diamond cubic Si [Fd-3m], B–Fe complex (B<sub>Si</sub>–Fe<sub>i</sub>), charge 0, spin 3/2, about C3v symmetry, nucleus: Si with 4 Si at 2.36 to 2.39 Å and 1 Fe at 2.81 Å, 2.81 Å from the atom with the most spin, mean of 3 alike
functional: DD-PBE0 on HSE06 geometries
remark: the isotropic part lacks core polarization
²⁹Si a<sub>iso</sub>: -7.45 MHz
anisotropic ²⁹Si hyperfine constant b (A∥ = a + 2b): 0.85 MHz